First-principles data

substitutional germanium on an tungsten site in a-WN, arithmetic mean over sites
functional: r²SCAN
remark: not checked against measurements; a learned potential made the glass; some hops don't start from their lowest state; only 1 site gave a value; sites were chosen for an easy hop of the host's atom
activation energy of the vacancy hop relative to W's own (barrier difference less binding): -1.32 eV

Ru on W's site in amorphous W36Si14N50, mean over sites
functional: r²SCAN
remark: not checked against measurements; a learned potential made the glass; some hops don't start from their lowest state; only 2 sites gave a value; sites were chosen for an easy hop of the host's atom
activation energy of the vacancy hop relative to W's own (barrier difference less binding): -0.05 eV